Computed values

Formula	Symmetry	Functional	Calculated smallest valence-to-conduction band gap at the same k-point [eV]
tetragonal CaPbTi2O6	P4/mmm, #123	DFT (PBEsol)	2.122